First-principles data

Formula & Case & Method & Remark & log10 of the uptake rate ratio of Ru(0001) to HfO$_{2}$ at 150 °C & log10 of the uptake rate ratio of Ru(0001) to HfO$_{2}$ at 250 °C \\
\hline
bare Ru(0001) as against amorphous HfO$_{2}$ with 6.7 × 10¹⁴ OH/cm² & initial uptake of (cyclopentadienyl)tris(dimethylamido)hafnium after the inhibitor butylphosphonic acid (100 Pa; a full layer wherever it stays), precursor at 10 Pa & transition-state theory on optB88-vdW//r²SCAN+rVV10 (no better than guessing on published processes) & r2SCAN+rVV10 missed its lab check on sticking probabilities; first steps on ideal surfaces, not a film's selectivity; one patch of a glass that a learned potential made; this approach missed its lab check on selectivity; uptake on HfO2 is rough; uptake on Ru(0001) may be too low & -72.3 & -58.5 \\